formula, theory, remark, result
Pbcn Mo2C(101) on R-3m RbTmO2(0001), r²SCAN+rVV10, this method failed a lab check: work of separation, ideal work of separation 0.45 J/m²
indium(101)/bismuth oxychloride (001) stack, r²SCAN+rVV10, this method failed its lab check, "ideal work of separation 0.31 J/m²; effective work of adhesion min(W_sep, 2γ_metal) 0.31 J/m²; contact angle (CA) 114 degrees"
bcc niobium(110) on a rhombohedral lithium tantalate (11-20) substrate, r²SCAN+rVV10, this method failed a lab check: work of separation, ideal work of separation 2.43 J/m²
hexagonal BaAgSb(0001) on a hexagonal boron nitride (0001) substrate, r²SCAN+rVV10, -, ideal work of separation 0.32 J/m²; shortest distance across the interface 3.19 angstrom; interfacial dipole energy 0.04 eV
F-43m SiGe(110) on Cmcm Sr3Sn2O7(100), r²SCAN+rVV10, -, ideal work of separation 0.95 J/m²; shortest distance across the interface 1.61 angstrom; interfacial dipole energy 2.92 eV
rhombohedral PtTe(0001) on a cubic sodium chloride (100) substrate, r²SCAN+rVV10, this method failed a lab check: work of separation, ideal work of separation 0.23 J/m²
CuPd(110)/iridium oxide (100) stack, r²SCAN+rVV10, -, "ideal work of separation 2.38 J/m²; effective work of adhesion min(W_sep, 2γ_metal) 2.38 J/m²; contact angle (CA) 77 degrees; interface spacing 1.43 angstrom"
tetragonal dinickel boride (101) on a tetragonal InGaP2(001) [zincblende (100)] substrate, r²SCAN+rVV10, this method failed a lab check: work of separation, ideal work of separation 2.33 J/m²